First-principles data

1. gas-phase dissociative electron attachment e⁻ + HfCl(OMe)2 → HfCl(OMe)⁻ + OCH3: ωB97M-V//ωB97X-D3(BJ) (remark: not checked against measurements) thermochemical threshold at 0 K 4.23 eV
2. the reaction CH3CNHCH3* → CH3CNHCH2* + H* on Ni-terminated δ-Ni2Si(100) (axes b < a < c): r2SCAN+rVV10//rev-vdW-DF2 (remark: the same calculation in rev-vdW-DF2 missed its lab check) activation energy (E_a) relative to the adsorbed reactant state 0.66 eV
3. the reaction NH2* → NH* + H* on Mo/N-terminated β-Mo2N(001): rev-vdW-DF2 (remark: not checked against measurements) ΔE_rxn (species adsorbed separately) -0.28 eV
4. wurtzite AlN [P63mc], Tc on Al's site, in its lowest form at each charge: HSE06 (remark: not checked against measurements) lowest principal value of the defect elastic dipole, q = +2, Fermi energy at the valence-band maximum (expansion positive) 0.9 eV, middle principal elastic dipole moment at charge +2, Fermi level at VBM (sign convention: positive expands the crystal) 0.9 eV, largest elastic dipole eigenvalue at charge +2, Fermi energy at the valence-band maximum (positive if the lattice expands) 14.2 eV
5. reaction TaH(Cp)* → Ta(Cp)* + H* on N-terminated ε-TaN(10-11): r2SCAN+rVV10//rev-vdW-DF2 (remark: the same calculation in rev-vdW-DF2 missed its lab check) activation energy (E_a) relative to the adsorbed reactant state 0.60 eV
6. a-HfO2 with a surface OH coverage of 6.7 per nm², reaction Mo(CO)6 → Mo(CO)5* + CO, 1.19 nm² cell: r2SCAN+rVV10 (remark: one patch of a glass that a learned potential made) length of the new Mo-O bond in the product 2.29 Å
7. intermetallic Ni5Al3 [Cmmm], Cl incorporated on the Ni sublattice, the 2a Ni site, with the a axis shorter than b: LAK + defect scattering theory (remark: not checked against measurements) direction-averaged residual resistivity per atomic percent in the dilute limit 43.3 μΩ cm per at.%
8. an O vacancy holding one H in amorphous In-Ga-Zn oxide (In:Ga:Zn = 5:1:6), mean over 3 sites with 1 In + 1 Ga + 1 Zn around the site, Fermi level at the conduction band minimum, against ½O2 and ½H2: HSE06 (remark: a learned potential made the glass; not checked against measurements) ΔE_f (charge +1) 2.38 eV
9. aqueous reaction of [MoOF(OH)3]⁻ with H2O to give [MoOF(OH)4]²⁻ and H⁺: LC-ωPBE-D3(BJ)/SMD//B3LYP-D4 with no outer waters and a literature proton hydration energy (remark: the same calculation in ωB97M-V/SMD missed its lab check; the method's mean absolute error on like measurements is 4.1 log units) pK_a at 25 °C 20.6
10. In-Ga-Zn oxide (amorphous, 4:1:1 metal atomic ratio), O atom (neighbours In at 2.11 Å (which has 4 O), In at 2.14 Å (5 O), In at 2.29 Å (6 O), In at 2.37 Å (6 O); 2.54 Å from the defect) at an O vacancy (charge +1; the missing O was bonded to 4 In; nearest metals In at 2.2 Å, In at 2.3 Å, In at 2.5 Å, In at 2.7 Å and Ga at 3.3 Å): HSE06 on r2SCAN geometries (remark: not checked against measurements; a learned potential made the glass; it may ionize in a larger cell; this form is never the stable one in HSE06) oxygen-17 isotropic hyperfine coupling (HFC) -69.2 MHz, smallest-magnitude principal value of the ¹⁷O hyperfine tensor -59.0 MHz, ¹⁷O HFC tensor principal value of intermediate magnitude -59.6 MHz, largest-magnitude ¹⁷O A-tensor principal component -88.9 MHz
11. bare Ru(0001), bis(2,4-dimethylpentadienyl)ruthenium adsorbed on a full inhibitor layer of bis(dimethylamino)dimethylsilane (bound by SiMe2(NMe2)2 → SiC6H17N2* + ½ H2; 1.9 per nm²), 1.57 nm² cell: r2SCAN+rVV10 (remark: not checked against measurements) energy of molecular adsorption, with negative values meaning bound -0.80 eV
12. Σ5 (210)[001] symmetric tilt grain boundary in fluorite NiSi2: r2SCAN (remark: not checked against measurements; a lower structure may exist) E_GB 0.953 J m⁻², interfacial excess volume per unit area 0.22 Å